DFT results

When a surface Mo atom (bonded to 10 Mo, and to C of the adsorbate; level with the adsorbate-free surface's top heavy atom; one of 2 alike) beside intact adsorbed benzotriazole on bare Mo(110) (coverage 0.89 per nm²) is calculated with RPBE ΔSCF on r2SCAN+rVV10 geometries (remark: its lab check passed, but had no case like this), the binding energy of the Mo 3d5/2 photoemission line (zero at the Fermi level, calibrated using one measured line) is 227.62 eV and the Mo 3d5/2 chemical shift referenced to the substrate's own Mo 3d5/2 line is -0.27 eV.